Computed values

Q: What does vdW-DF2 give for Si(OEt)4 adsorbed on bare Ta(110) (not dissociated, surface concentration 0.81E14 cm-2) (remark: at best metastable, as a reacted form is lower in r2SCAN+rVV10)?
A: The shortest O_ads–Ta_surf bond distance is 2.14 Å.

Q: What does HSE06 on r2SCAN+rVV10 geometries give for 8-formula-unit perovskite CaTiO3 supercell with 2 K for Ca and 2 Nb for Ti (one SQS cell, zero stress, Cc symmetry) (remark: not checked against measurements)?
A: The calculated band-gap energy is 3.80 eV.

Task: estimate the r2SCAN meta-GGA result for an In atom (with a share of the trapped electrons; neighbours O at 2.09, 2.09, 2.29 and 2.30 Å; nearest metal In at 2.84 Å; 2.01 Å from the defect) at an O vacancy holding one H (charge -1; as H on metal; the missing O was bonded to 2 In and 2 Zn; nearest metals In at 1.6 Å, In at 2.0 Å, Zn at 2.1 Å, Zn at 3.2 Å and Zn at 3.5 Å) in amorphous oxide with a metal composition of In:Ga:Zn = 5:1:3 (remark: a learned potential made the glass; metals trap two of the electrons, and in HSE06 such forms are almost never as stable as charge +1).
Answer: s-electron gain inside the atomic sphere vs. the same atom with no defect 0.12

Task: estimate the r2SCAN meta-GGA result for C1 W1 [#187] (isotypic with WC, isotropic tensile stress state).
Answer: energy change ΔE from the unstrained state at 0.8% average linear strain 7.3 meV per atom, energy change ΔE from the unstrained state at 2% average linear strain 44.1 meV per atom, energy change ΔE from the unstrained state at 4% average linear strain 165.9 meV per atom, energy change ΔE from the unstrained state at 6% average linear strain 350.5 meV per atom, energy change ΔE from the unstrained state at 8% average linear strain 585.4 meV per atom and energy change ΔE from the unstrained state at 10% average linear strain 859.9 meV per atom

Q: What does ωB97X-D3(BJ) give for the transition state of the gas-phase protolysis Ti(CH3)2Cp2 + CH3OH → Ti(CH3O)(CH3)Cp2 + CH4 (reaction path with spin multiplicity 1)?
A: The forming H–C bond length is 1.44 Å and the Mayer bond order of the developing hydrogen–carbon bond is 0.43.

Task: estimate the r2SCAN ΔSCF on HSE06 geometries result for an N atom (bonded to 1 H at 1.01 Å and 2 Si at 1.68 to 1.72 Å; 3.2 Å from the defect's centre; 5.0 Å into the amorphous Si3N4 from the other interface) at an N vacancy (charge +1; 4.2 Å into the amorphous Si3N4 from the interface) in a stack of (111)Si/Si3N4 structure (remark: atoms' shifts narrowly missed their lab check; one small model of the interface; atoms move off their sites).
Answer: XPS binding-energy shift of N 1s from the same atom's defect-free value -1.55 eV

Task: estimate the RPBE//rev-vdW-DF2 result for Rh(CH2CHCH) adsorbed on Rh(100) (remark: the same calculation in rev-vdW-DF2 missed its lab check).
Answer: formation energy referenced to solid Rh and gas-phase CH4 and H2 3.79 eV

Q: What does DFT (PBEsol) give for a Ru_{i} center in zinc blende ZnS (lowest-energy state along the hop path) (remark: not checked against measurements)?
A: The isotropic elastic dipole in charge state 0 (positive for lattice expansion) is 5.3 eV.